Calculated properties

binary-encounter-Bethe (BEB) theory on G0W0 levels//ωB97X-D3(BJ) gives gaseous PdOF (name: fluorooxopalladium) (remark: not checked against measurements) a Maxwellian electron-impact ionization rate coefficient at T_e = 2 eV of 8.8e-17 m³/s, a Maxwellian electron-impact ionization rate coefficient at T_e = 3 eV of 9.7e-16 m³/s, a Maxwellian electron-impact ionization rate coefficient at T_e = 5 eV of 7.7e-15 m³/s and a Maxwellian electron-impact ionization rate coefficient at T_e = 10 eV of 4.6e-14 m³/s. binary-encounter-Bethe (BEB) theory on G0W0 levels//ωB97X-D3(BJ) predicts that gaseous BH2(SiMe3) (name: (trimethylsilyl)borane) (remark: not checked against measurements) has a Maxwellian electron-impact ionization rate coefficient at T_e = 2 eV of 3.5e-16 m³/s, a Maxwellian electron-impact ionization rate coefficient at T_e = 3 eV of 3.2e-15 m³/s, a Maxwellian electron-impact ionization rate coefficient at T_e = 5 eV of 2.2e-14 m³/s and a Maxwellian electron-impact ionization rate coefficient at T_e = 10 eV of 1.2e-13 m³/s. binary-encounter-Bethe (BEB) theory on G0W0 levels//ωB97X-D3(BJ) gives gaseous YEt2(OH) (name: diethyl(hydroxo)yttrium) (remark: not checked against measurements) a Maxwellian electron-impact ionization rate coefficient at T_e = 2 eV of 1.1e-15 m³/s, a Maxwellian electron-impact ionization rate coefficient at T_e = 3 eV of 6.6e-15 m³/s, a Maxwellian electron-impact ionization rate coefficient at T_e = 5 eV of 3.5e-14 m³/s and a Maxwellian electron-impact ionization rate coefficient at T_e = 10 eV of 1.6e-13 m³/s. binary-encounter-Bethe (BEB) theory on G0W0 levels//ωB97X-D3(BJ) predicts that gaseous Ga(OMe)3 (name: trimethoxogallium) (remark: not checked against measurements) has a Maxwellian electron-impact ionization rate coefficient at T_e = 2 eV of 2.8e-16 m³/s, a Maxwellian electron-impact ionization rate coefficient at T_e = 3 eV of 2.6e-15 m³/s, a Maxwellian electron-impact ionization rate coefficient at T_e = 5 eV of 1.9e-14 m³/s and a Maxwellian electron-impact ionization rate coefficient at T_e = 10 eV of 1.1e-13 m³/s. binary-encounter-Bethe (BEB) theory on G0W0 levels//ωB97X-D3(BJ) gives gaseous MoMeF (name: fluoro(methyl)molybdenum) (remark: not checked against measurements) a Maxwellian electron-impact ionization rate coefficient at T_e = 2 eV of 5.5e-16 m³/s, a Maxwellian electron-impact ionization rate coefficient at T_e = 3 eV of 3.5e-15 m³/s, a Maxwellian electron-impact ionization rate coefficient at T_e = 5 eV of 1.8e-14 m³/s and a Maxwellian electron-impact ionization rate coefficient at T_e = 10 eV of 8.2e-14 m³/s. binary-encounter-Bethe (BEB) theory on G0W0 levels//ωB97X-D3(BJ) predicts that gaseous Ta(CH2Ph)Cl4 (name: (benzyl)tetrachlorotantalum) (remark: not checked against measurements) has a Maxwellian electron-impact ionization rate coefficient at T_e = 2 eV of 9.1e-16 m³/s, a Maxwellian electron-impact ionization rate coefficient at T_e = 3 eV of 7.6e-15 m³/s, a Maxwellian electron-impact ionization rate coefficient at T_e = 5 eV of 5e-14 m³/s and a Maxwellian electron-impact ionization rate coefficient at T_e = 10 eV of 2.5e-13 m³/s. binary-encounter-Bethe (BEB) theory on G0W0 levels//ωB97X-D3(BJ) gives gaseous Pt(CO)3(CNMe) (name: tricarbonyl(methyl isocyanide)platinum) (remark: not checked against measurements) a Maxwellian electron-impact ionization rate coefficient at T_e = 2 eV of 9.6e-16 m³/s, a Maxwellian electron-impact ionization rate coefficient at T_e = 3 eV of 5.9e-15 m³/s, a Maxwellian electron-impact ionization rate coefficient at T_e = 5 eV of 3.2e-14 m³/s and a Maxwellian electron-impact ionization rate coefficient at T_e = 10 eV of 1.6e-13 m³/s. binary-encounter-Bethe (BEB) theory on Hartree-Fock orbitals with an ωB97M-V threshold gives gaseous RuCl2 (name: ruthenium dichloride) (remark: not checked against measurements) a Maxwellian electron-impact ionization rate coefficient at T_e = 2 eV of 1.9e-16 m³/s and a Maxwellian electron-impact ionization rate coefficient at T_e = 3 eV of 1.9e-15 m³/s. binary-encounter-Bethe (BEB) theory on G0W0 levels//ωB97X-D3(BJ) predicts that gaseous SbCl2Br (name: bromodichloroantimony) (remark: not checked against measurements) has a Maxwellian electron-impact ionization rate coefficient at T_e = 2 eV of 4e-16 m³/s, a Maxwellian electron-impact ionization rate coefficient at T_e = 3 eV of 3.6e-15 m³/s, a Maxwellian electron-impact ionization rate coefficient at T_e = 5 eV of 2.4e-14 m³/s and a Maxwellian electron-impact ionization rate coefficient at T_e = 10 eV of 1.2e-13 m³/s. binary-encounter-Bethe (BEB) theory on G0W0 levels//ωB97X-D3(BJ) predicts that gaseous VBr2 (name: vanadium dibromide) (remark: not checked against measurements) has a Maxwellian electron-impact ionization rate coefficient at T_e = 2 eV of 4.2e-16 m³/s, a Maxwellian electron-impact ionization rate coefficient at T_e = 3 eV of 3.4e-15 m³/s, a Maxwellian electron-impact ionization rate coefficient at T_e = 5 eV of 2.1e-14 m³/s and a Maxwellian electron-impact ionization rate coefficient at T_e = 10 eV of 9.9e-14 m³/s. binary-encounter-Bethe (BEB) theory on G0W0 levels//ωB97X-D3(BJ) gives gaseous GaCl2(OMe) (name: dichloro(methoxo)gallium) (remark: not checked against measurements) a Maxwellian electron-impact ionization rate coefficient at T_e = 2 eV of 2e-16 m³/s, a Maxwellian electron-impact ionization rate coefficient at T_e = 3 eV of 2.1e-15 m³/s, a Maxwellian electron-impact ionization rate coefficient at T_e = 5 eV of 1.6e-14 m³/s and a Maxwellian electron-impact ionization rate coefficient at T_e = 10 eV of 8.9e-14 m³/s. binary-encounter-Bethe (BEB) theory on G0W0 levels//ωB97X-D3(BJ) predicts that gaseous Co(CO)(NO)(OH2) (name: aqua(carbonyl)(nitrosyl)cobalt) (remark: not checked against measurements; spin-contaminated) has a Maxwellian electron-impact ionization rate coefficient at T_e = 2 eV of 7e-16 m³/s, a Maxwellian electron-impact ionization rate coefficient at T_e = 3 eV of 3.9e-15 m³/s, a Maxwellian electron-impact ionization rate coefficient at T_e = 5 eV of 1.9e-14 m³/s and a Maxwellian electron-impact ionization rate coefficient at T_e = 10 eV of 8.9e-14 m³/s. binary-encounter-Bethe (BEB) theory on G0W0 levels//ωB97X-D3(BJ) predicts that gaseous AlCl2(OiPr) (name: dichloro(isopropoxo)aluminium) (remark: not checked against measurements) has a Maxwellian electron-impact ionization rate coefficient at T_e = 2 eV of 2.7e-16 m³/s, a Maxwellian electron-impact ionization rate coefficient at T_e = 3 eV of 2.8e-15 m³/s, a Maxwellian electron-impact ionization rate coefficient at T_e = 5 eV of 2.2e-14 m³/s and a Maxwellian electron-impact ionization rate coefficient at T_e = 10 eV of 1.3e-13 m³/s. binary-encounter-Bethe (BEB) theory on G0W0 levels//ωB97X-D3(BJ) predicts that gaseous SiMe3(NEtMe) (name: (ethylmethylamino)trimethylsilane) (remark: not checked against measurements) has a Maxwellian electron-impact ionization rate coefficient at T_e = 2 eV of 6.2e-16 m³/s, a Maxwellian electron-impact ionization rate coefficient at T_e = 3 eV of 4.9e-15 m³/s, a Maxwellian electron-impact ionization rate coefficient at T_e = 5 eV of 3.2e-14 m³/s and a Maxwellian electron-impact ionization rate coefficient at T_e = 10 eV of 1.7e-13 m³/s. binary-encounter-Bethe (BEB) theory on Hartree-Fock orbitals with an ωB97M-V threshold gives gaseous MgH(NEt2) (name: (diethylamido)hydridomagnesium) (remark: not checked against measurements) a Maxwellian electron-impact ionization rate coefficient at T_e = 2 eV of 8.4e-16 m³/s, a Maxwellian electron-impact ionization rate coefficient at T_e = 3 eV of 4.9e-15 m³/s, a Maxwellian electron-impact ionization rate coefficient at T_e = 5 eV of 2.6e-14 m³/s and a Maxwellian electron-impact ionization rate coefficient at T_e = 10 eV of 1.2e-13 m³/s. binary-encounter-Bethe (BEB) theory on G0W0 levels//ωB97X-D3(BJ) gives gaseous SiMe(OH)3 (name: trihydroxy(methyl)silane) (remark: not checked against measurements) a Maxwellian electron-impact ionization rate coefficient at T_e = 2 eV of 1.2e-16 m³/s, a Maxwellian electron-impact ionization rate coefficient at T_e = 3 eV of 1.3e-15 m³/s, a Maxwellian electron-impact ionization rate coefficient at T_e = 5 eV of 1.1e-14 m³/s and a Maxwellian electron-impact ionization rate coefficient at T_e = 10 eV of 6.8e-14 m³/s.